Simulation summary

| Formula | Case | Functional | Remark | E$_{seg}$ at the most stable segregation site, relative to a substitutional site in bulk NiAl (negative if bound) [eV] |
|---|---|---|---|---|
| Cl substituting for Ni at the Σ5 (210)[001] symmetric tilt grain boundary in CsCl-type NiAl | one solute atom per 0.73 nm² | RPBE | not checked against measurements | -1.19 |